- intermetallic LaIr$_3$Al$_2$ (No. 191): r²SCAN electric field gradient (EFG) V$_{zz}$ at iridium nuclei -19.4 ×10²¹ V/m², quadrupole asymmetry parameter for iridium 0.92
- La$_2$IrPdGe$_4$ (lanthanum iridium palladium germanide) (No. 38): r²SCAN electric field gradient (EFG) V$_{zz}$ at iridium nuclei 4.23 ×10²¹ V/m², quadrupole asymmetry parameter for iridium 0.69, abs(C$_Q$) for Ir 83.4 MHz, Ir NQR frequency ν$_{NQR}$ (highest line) 44.9 MHz
- intermetallic CaMgAuIn (No. 12): r²SCAN electric field gradient (EFG) V$_{zz}$ at gold nuclei 13.8 ×10²¹ V/m², quadrupole asymmetry parameter for gold 0.15, abs(C$_Q$) for Au 183 MHz, Au NQR frequency ν$_{NQR}$ (highest line) 91.7 MHz
- La2Au6Zn (P-3m1): r²SCAN electric field gradient (EFG) V$_{zz}$ at gold nuclei -9.70 ×10²¹ V/m², quadrupole asymmetry parameter for gold 0.54
- intermetallic ScIrGa (No. 62): r²SCAN electric field gradient (EFG) V$_{zz}$ at iridium nuclei 26.8 ×10²¹ V/m², quadrupole asymmetry parameter for iridium 0.57
- intermetallic Ag$_2$Au$_3$Zn$_7$ (No. 10): r²SCAN electric field gradient (EFG) V$_{zz}$ at silver nuclei 2.71 ×10²¹ V/m²
- intermetallic Ir$_2$Cu (No. 164): r²SCAN electric field gradient (EFG) V$_{zz}$ at iridium nuclei 2.58 ×10²¹ V/m², quadrupole asymmetry parameter for iridium 0.00, abs(C$_Q$) for Ir 51.0 MHz, Ir NQR frequency ν$_{NQR}$ (highest line) 25.5 MHz
- intermetallic NbPd$_4$Au (No. 12): r²SCAN electric field gradient (EFG) V$_{zz}$ at gold nuclei 16.2 ×10²¹ V/m², quadrupole asymmetry parameter for gold 0.44
- LaPtAuCd2 (I4mm): r²SCAN electric field gradient (EFG) V$_{zz}$ at platinum nuclei -27.1 ×10²¹ V/m², quadrupole asymmetry parameter for platinum 0.00
- C18H14HgN4S2 (P-1): r2SCAN+rVV10 electric field gradient (EFG) V$_{zz}$ at mercury nuclei -32.4 ×10²¹ V/m², quadrupole asymmetry parameter for mercury 0.99, abs(C$_Q$) for Hg 303 MHz, Hg NQR frequency ν$_{NQR}$ (highest line) 174 MHz
- Sr$_6$PdAu$_2$N (strontium palladium gold nitride) (No. 14): r²SCAN electric field gradient (EFG) V$_{zz}$ at gold nuclei 8.11 ×10²¹ V/m², quadrupole asymmetry parameter for gold 0.55, abs(C$_Q$) for Au 107 MHz, Au NQR frequency ν$_{NQR}$ (highest line) 56.3 MHz
- K2CuAuBr6 (I4/mmm): r2SCAN+rVV10 electric field gradient (EFG) V$_{zz}$ at gold nuclei 0.36 ×10²¹ V/m², quadrupole asymmetry parameter for gold 0.00, abs(C$_Q$) for Au 4.77 MHz, Au NQR frequency ν$_{NQR}$ (highest line) 2.39 MHz
- Y$_3$Mg$_3$CuAuAl (No. 174): r²SCAN electric field gradient (EFG) V$_{zz}$ at gold nuclei 22.4 ×10²¹ V/m², quadrupole asymmetry parameter for gold 0.00
- Sr2RhIr (Cm): r2SCAN+rVV10 electric field gradient (EFG) V$_{zz}$ at iridium nuclei 15.1 ×10²¹ V/m², quadrupole asymmetry parameter for iridium 0.36, abs(C$_Q$) for Ir 299 MHz, Ir NQR frequency ν$_{NQR}$ (highest line) 153 MHz
- intermetallic Ni$_3$Rh$_4$Ir$_2$ (No. 12): r²SCAN electric field gradient (EFG) V$_{zz}$ at iridium nuclei 4.22 ×10²¹ V/m², quadrupole asymmetry parameter for iridium 0.45, abs(C$_Q$) for Ir 83.2 MHz, Ir NQR frequency ν$_{NQR}$ (highest line) 42.9 MHz
- intermetallic Sc$_4$Pd$_3$Pt$_2$ (No. 12): r²SCAN electric field gradient (EFG) V$_{zz}$ at platinum nuclei -14.2 ×10²¹ V/m², quadrupole asymmetry parameter for platinum 0.32
- intermetallic La$_8$CoAu$_2$ (No. 12): r²SCAN electric field gradient (EFG) V$_{zz}$ at gold nuclei 20.6 ×10²¹ V/m², quadrupole asymmetry parameter for gold 0.53
- Ca$_2$EuIrO$_6$ (calcium europium iridium oxide) (No. 148): r²SCAN electric field gradient (EFG) V$_{zz}$ at iridium nuclei -3.67 ×10²¹ V/m², quadrupole asymmetry parameter for iridium 0.00
- intermetallic Ca$_3$CuAu (No. 12): r²SCAN electric field gradient (EFG) V$_{zz}$ at gold nuclei -14.0 ×10²¹ V/m², quadrupole asymmetry parameter for gold 0.20
- TiRhIrPt (Pmmm): r²SCAN electric field gradient (EFG) V$_{zz}$ at iridium nuclei -7.48 ×10²¹ V/m², quadrupole asymmetry parameter for iridium 0.01, abs(C$_Q$) for Ir 147 MHz, Ir NQR frequency ν$_{NQR}$ (highest line) 73.7 MHz, electric field gradient (EFG) V$_{zz}$ at platinum nuclei 4.94 ×10²¹ V/m², quadrupole asymmetry parameter for platinum 0.87
- Cs$_3$PbHg$_2$Cl$_9$ (cesium lead mercury chloride) (No. 164): r2SCAN+rVV10 electric field gradient (EFG) V$_{zz}$ at lead nuclei 0.72 ×10²¹ V/m², electric field gradient (EFG) V$_{zz}$ at mercury nuclei 0.60 ×10²¹ V/m², quadrupole asymmetry parameter for mercury 0.00, abs(C$_Q$) for Hg 5.60 MHz, Hg NQR frequency ν$_{NQR}$ (highest line) 2.80 MHz
- intermetallic Hf$_4$AuZn (No. 123): r²SCAN electric field gradient (EFG) V$_{zz}$ at gold nuclei -22.8 ×10²¹ V/m², quadrupole asymmetry parameter for gold 0.00, abs(C$_Q$) for Au 301 MHz, Au NQR frequency ν$_{NQR}$ (highest line) 151 MHz
- Cu2HgSiTe3S (Cm): r2SCAN+rVV10 electric field gradient (EFG) V$_{zz}$ at mercury nuclei 19.3 ×10²¹ V/m², quadrupole asymmetry parameter for mercury 0.54
- Ca$_2$Ir$_2$Ge$_2$C (No. 12): r²SCAN electric field gradient (EFG) V$_{zz}$ at iridium nuclei -6.64 ×10²¹ V/m², quadrupole asymmetry parameter for iridium 0.80